{"compound": "(101) tetragonal Na2ZnSnS4 surface", "space_group": "I-4", "method": "r²SCAN", "remark": "perhaps lowered by a distortion", "surface energy per unit area [J/m^2]": 0.4}
{"compound": "tetragonal YGa15Al16As32", "space_group": "I-42m", "method": "r2SCANh", "heat of formation [eV per atom]": -0.6}